DFT results

L10 NiCu (P4/mmm), -0.5% uniaxial strain along [110]
functional: PET-OMat-S (machine-learned potential)
average volume per atom: 11.2 Å³/atom

willemite-II Si3N4 (I-43d)
functional: DFT-PBEsol
remark: doubtful: it includes the strain energy of another functional's geometry
ΔE relative to P63/m: 84.20 meV atom⁻¹